Calculated properties

Within r2SCAN meta-GGA, monoclinic Rb2Al2H3 (C2/m, #12) is found to have an enthalpy of formation of -0.15 eV atom⁻¹.
Rb3LaF6 (P21/c) was studied in r2SCAN meta-GGA, where its atomic volume equals 22.3 Å^3/atom.